Calculated properties

Calculations on trigonal In1 P1 Sr1 (P3m1) with BLYP+D3 (remark: without LO-TO splitting) yield a highest optical phonon frequency at Γ of 218 cm⁻¹.
With PBEsol, we obtain for tetragonal Ag2 Cu3 Ta1 (P4mm) (remark: without LO-TO splitting) a highest optical phonon frequency at Γ of 227 cm⁻¹.
Calculations on cubic Cu1 Ga1 Rh2 (Fm-3m) with r2SCAN yield a mean atomic volume of 13.1 Å³ per atom.
With HSE06, we obtain for tetragonal La1 O6 Sr1 Zr2 (I-42m) (lattice parameters set to SrLaTi2O6 values) a calculated band gap of 0.00 eV.
With B3PW91, we obtain for tetragonal Ge1 O8 Si1 Ti2 (I-4m2) (lattice parameters set to Sn2SiGeO8 values) a calculated band gap of 4.09 eV.
With r2SCAN+D4, we obtain for monoclinic Ag2 Ba2 Cd2 S5 (C2/m) an E_form of -1.27 eV/atom.
Calculations on orthorhombic Al1 B2 Ga1 Sb4 (Pmm2) with SevenNet-l3i5 (machine-learned potential) yield an incompressibility of 56 GPa.
With r2SCAN+D3(BJ), we obtain for tetragonal Si1 Ta1 Zr1 (I4/mmm) a mean atomic volume of 17.9 Å³ per atom.
As measured, unstrained WS2 (3R, R3m) has an optical gap of 2.07 eV. With HSE12s, we obtain for 3R-WS2 (R3m) (+4.5% biaxial strain in the (0001) plane, other dimensions held) a calculated band gap of 0.64 eV.
Calculations on CoSi (Pnma) (+1% uniaxial strain along [010]) with LDA yield a DOS near EF (about ±0.2 eV) of 0.572 states/eV per atom, an energy relative to the unstrained structure of 0.418 meV per atom and a σ_uniaxial (tensile > 0) of 1.233 GPa.
Calculations on NaCaP (F-43m) with r2SCAN yield a lattice thermal conductivity (κxx + κyy + κzz)/3 at 300 K of 8.962 W/m·K and a direction-averaged lattice contribution to the thermal conductivity at 300 K with every element isotopically pure of 9.055 W/m·K.
With HSE06, we obtain for monoclinic Cs1 Cu1 Te1 (P21/m) a maximum phonon frequency at Γ (simulation cell) of 276.4 cm⁻¹.
Calculations on tetragonal Al1 In1 Y3 Zn1 (I4/mmm) with SG4 yield a mean atomic volume of 23.5 Å³ per atom.
With optB88-vdW, we obtain for monoclinic Ge1 Si3 Ta1 Ti1 (C2) a DOS near EF (about ±0.2 eV) of 0.272 states/eV per atom.
With PBEsol, we obtain for trigonal C5 Sn3 Ti2 (P3m1) a softest optical mode frequency at q = 0 (negative if unstable) of 70.89 cm⁻¹, a one-third of the trace of the high-frequency dielectric tensor of 13.20, a lattice thermal conductivity (κxx + κyy + κzz)/3 at 300 K of 48.58 W/m·K, a lattice contribution to the thermal conductivity normal to the c axis at 300 K of 62.06 W/m·K, a direction-averaged lattice contribution to the thermal conductivity at 300 K with every element isotopically pure of 58.29 W/m·K and a n∞ (orientational average) of 3.633.
With LDA, we obtain for rhombohedral Sc1 Te2 Tl1 (R3m) an E_form of -0.94 eV/atom.
Calculations on InGaBP3 (Cm) with CAM-B3LYP yield a calculated minimum vertical band gap of 4.191 eV.
Calculations on hexagonal N4 Ta3 Ti1 (P-6m2) (lattice parameters set to TiMo3N4 values) with PBEsol yield a room-temperature resistivity of 28.2 μΩ-cm.
With r2SCAN, we obtain for rhombohedral C2 In3 (R-3m) a D_calc of 7.592 g/cm³, an average distance from each atom to its closest neighbor of 2.349 Å, an a-axis length of 3.469 Å, a lattice constant c of 23.20 Å and a C-site bond length averaged over the 6 nearest neighbours of 2.389 Å.
With PBEsol, we obtain for orthorhombic Ag1 Ir2 Y2 (Immm) a DOS near EF (about ±0.2 eV) of 0.524 states/eV per atom, a G_VRH of 38.09 GPa, a VRH Young's modulus of 104.0 GPa, an orientationally averaged unscreened plasma frequency of 4.061 eV, a ρ0λ averaged over transport directions of 15.71 10⁻¹⁶ Ω m² and a Hill-averaged Poisson ratio of 0.366.
Calculations on orthorhombic Al5 As2 Sb3 (Imm2) with PET-OMAD-S (machine-learned potential) yield an elastic-constant Debye temperature TD of 307.2 K.
With AM05+U, we obtain for HgSbO2I (P21/m) a reciprocal of the direction-averaged inverse hole effective mass of 1.096 m_e.
Calculations on rhombohedral Ge7 S1 Te6 (R-3m) with SevenNet-0 (machine-learned potential) yield a mean atomic volume of 26.1 Å³ per atom.
Calculations on trigonal As1 Ga4 P1 Sb2 (P3m1) with PBEsol yield an E_form of -0.17 eV/atom.